With r²SCAN, we obtain for oxygen incorporated interstitially at the boundary between (101) twins in the C54 phase of TiSi2 (1.24 solute atoms per nm², with a the shortest axis and c the longest) (remark: not checked against measurements) a segregation energy from the same sort of site in bulk TiSi2 (negative if bound) at the most stable site of -0.46 eV.